| compound | theory | shortest distance across [Å] | interface dipole [eV] |
|---|---|---|---|
| Im-3m Mo(110) on P-3m1 SrMg2Sb2(10-11), fit 2 | r2SCAN+rVV10 | 2.70 | 1.74 |